Calculated properties

Within ωB97M-V//ωB97X-D3(BJ), the gas-phase dissociation MgCp(NCO) → MgCp + NCO (remark: not checked against measurements) is found to have a bond dissociation energy at 0 K of 4.92 eV. Within ωB97M-V//ωB97X-D3(BJ), the gas-phase dissociation CF3COMe → CF3C(O)CH2 + H (parent molecule: 1,1,1-trifluoroacetone) (remark: not checked against measurements) is found to have a bond dissociation energy at 0 K of 4.06 eV. the gas-phase dissociation BMeI2 → BMeI + I was studied in CCSD(T)//ωB97X-D3(BJ) (remark: not checked against measurements), where its bond dissociation energy at 0 K equals 3.44 eV. the gas-phase dissociation Si(CH2Ph)Cl3 → Si(CH2Ph)Cl2 + Cl was studied in r2SCAN-D4//ωB97X-D3(BJ) (remark: not checked against measurements), where its bond dissociation energy at 0 K equals 4.65 eV. Within ωB97M-V//ωB97X-D3(BJ), the gas-phase dissociation PH2(SMe) → PH2 + SMe (remark: not checked against measurements) is found to have a bond dissociation energy at 0 K of 2.75 eV. Within PBE0-D3(BJ)//ωB97X-D3(BJ), the gas-phase dissociation AlMe(NCO) → AlMe + NCO (remark: not checked against measurements) is found to have a bond dissociation energy at 0 K of 3.87 eV. the gas-phase dissociation AlMeCl2 → AlCl2 + CH3 was studied in CCSD(T)//ωB97X-D3(BJ) (remark: not checked against measurements), where its bond dissociation energy at 0 K equals 3.58 eV. Within ωB97M-V//ωB97X-D3(BJ), the reaction GeHCl(g) → GeCl(g) + H(g) (remark: not checked against measurements) is found to have a bond dissociation energy at 0 K of 2.77 eV. Within ωB97M-V//ωB97X-D3(BJ), the gas-phase dissociation TiCl4(SMe2) → TiCl4 + Me2S (remark: not checked against measurements) is found to have a bond dissociation energy at 0 K of 0.50 eV. the gas-phase dissociation MoCl4(OMe) → MoCl4 + OCH3 was studied in ωB97M-V//ωB97X-D3(BJ) (remark: not checked against measurements), where its bond dissociation energy at 0 K equals 2.11 eV. Within CCSD(T)//ωB97X-D3(BJ), the gas-phase dissociation C5Me5 → C9H12 (SMILES CC1=C(C)C(C)=C(C)[C]1) + CH3 (parent molecule: pentamethylcyclopentadienyl radical) (remark: not checked against measurements) is found to have a bond dissociation energy at 0 K of 4.46 eV. Within r2SCAN-D4//ωB97X-D3(BJ), the reaction ScH2(NH2)(g) → ScH2(g) + NH2(g) (remark: not checked against measurements) is found to have a bond dissociation energy at 0 K of 4.25 eV. Within B2GP-PLYP-D3(BJ)//ωB97X-D3(BJ), the gas-phase dissociation ZnMe(NHtBu) → ZnMe + NHtBu (remark: not checked against measurements) is found to have a bond dissociation energy at 0 K of 3.38 eV. the reaction ScBr2(NH2)(g) → ScBr(NH2)(g) + Br(g) was studied in CCSD(T)//ωB97X-D3(BJ) (remark: not checked against measurements), where its bond dissociation energy at 0 K equals 4.76 eV. Within B2GP-PLYP-D3(BJ)//ωB97X-D3(BJ), the gas-phase dissociation InHEt → InH + C2H5 (remark: not checked against measurements) is found to have a bond dissociation energy at 0 K of 0.87 eV. Within ωB97M-V//ωB97X-D3(BJ), the reaction Ru(O2CH)3(g) → Ru(O2CH)2(g) + O2CH(g) (remark: not checked against measurements) is found to have a bond dissociation energy at 0 K of 3.32 eV. Within r2SCAN-D4//ωB97X-D3(BJ), the reaction TeCl(NH2)(g) → Te(NH2)(g) + Cl(g) (remark: not checked against measurements) is found to have a bond dissociation energy at 0 K of 2.78 eV. the reaction S(O)H(g) → SH(g) + O(g) was studied in CCSD(T)//ωB97X-D3(BJ) (remark: not checked against measurements), where its bond dissociation energy at 0 K equals 4.10 eV. Within r2SCAN-D4//ωB97X-D3(BJ), the gas-phase dissociation Si(tBu)Cl2 → Si(tBu)Cl + Cl (remark: not checked against measurements) is found to have a bond dissociation energy at 0 K of 3.76 eV. Within ωB97M-V//ωB97X-D3(BJ), the reaction GeI4(g) → GeI3(g) + I(g) (remark: not checked against measurements) is found to have a bond dissociation energy at 0 K of 2.20 eV. Within r2SCAN-D4//ωB97X-D3(BJ), the gas-phase dissociation InPhCl2 → InCl2 + Ph (remark: not checked against measurements) is found to have a bond dissociation energy at 0 K of 2.80 eV. Within r2SCAN-D4//ωB97X-D3(BJ), the reaction HfF3(NH3)(g) → HfF3(g) + NH3(g) (remark: not checked against measurements) is found to have a bond dissociation energy at 0 K of 0.91 eV. Within CCSD(T)//ωB97X-D3(BJ), the reaction CCl3O(g) → CCl3(g) + O(g) (parent molecule: trichloromethoxy radical) (remark: not checked against measurements) is found to have a bond dissociation energy at 0 K of 3.58 eV. the reaction ScO(OH)(g) → ScO(g) + OH(g) was studied in ωB97M-V//ωB97X-D3(BJ) (remark: not checked against measurements), where its bond dissociation energy at 0 K equals 4.79 eV. Within CCSD(T)//ωB97X-D3(BJ), the reaction Rh(SiH3)(CO)2(g) → Rh(SiH3)(CO)(g) + CO(g) (remark: not checked against measurements) is found to have a bond dissociation energy at 0 K of 1.50 eV. Within CCSD(T)//ωB97X-D3(BJ), the gas-phase dissociation TiCp(OH) → TiCp + OH (remark: not checked against measurements; a ground state's spin is unsure) is found to have a bond dissociation energy at 0 K of 5.62 eV. Within PBE0-D3(BJ)//ωB97X-D3(BJ), the gas-phase dissociation SnMeF → SnMe + F (remark: not checked against measurements) is found to have a bond dissociation energy at 0 K of 4.96 eV. Within CCSD(T)//ωB97X-D3(BJ), the reaction RhCl2Br(g) → RhCl2(g) + Br(g) (remark: not checked against measurements; a ground state's spin is unsure) is found to have a bond dissociation energy at 0 K of 1.65 eV. Within CCSD(T)//ωB97X-D3(BJ), the reaction ScF2(g) → ScF(g) + F(g) (remark: not checked against measurements) is found to have a bond dissociation energy at 0 K of 6.44 eV. the gas-phase dissociation Ni(NMe2) → Ni + NMe2 was studied in CCSD(T)//ωB97X-D3(BJ) (remark: not checked against measurements; spin-contaminated), where its bond dissociation energy at 0 K equals 2.44 eV. the gas-phase dissociation InMe3(C2H4) → InMe3 + C2H4 was studied in CCSD(T)//ωB97X-D3(BJ) (remark: not checked against measurements), where its bond dissociation energy at 0 K equals 0.27 eV. the reaction ReBr3(g) → ReBr2(g) + Br(g) was studied in CCSD(T)//ωB97X-D3(BJ) (remark: not checked against measurements), where its bond dissociation energy at 0 K equals 2.59 eV.